crystal; symmetry; system; theory; result
Ir2Ni4In2C; P4/mmm; neutral C vacancy, 36-atom cell, from the pure elements; r²SCAN; formation energy 0.58 eV
Ag3 F7 Mn1; -; (010) surface slab, thickness ≈ 11 Å, indices referred to the ordered cell, Na substituted for the outermost Ag; PBEsol+DMFT; "maximum long-time d-shell magnetic moment in the paramagnetic phase 2.954 μ_B; maximum equal-time d-shell moment 3.077 μ_B"
SrAg5Al7; Cm; -; r²SCAN+D3(BJ)+SOC; density of states within about 0.4 eV of the Fermi energy 0.240 states/eV per atom
Ca2 P1 Sb2 Sc2; I4/mmm, tetragonal; -; PBEsol; enthalpy of formation -1.09 eV per atom